formula; system; method; remark; lg(k/s⁻¹), adsorbed state → TS, at 800 °C
H/Si(001)-(2×1), H-covered everywhere but the reaction site; reaction SiH3Cl(g) → SiH3* + Cl* (dissociative adsorption) at neighbouring atoms of two dimers in one row (bare Si and bare Si), A = 2.36 nm² per surface cell; transition-state theory on rev-vdW-DF2//r2SCAN+rVV10; r2SCAN+rVV10 missed its lab check on barriers; 11.5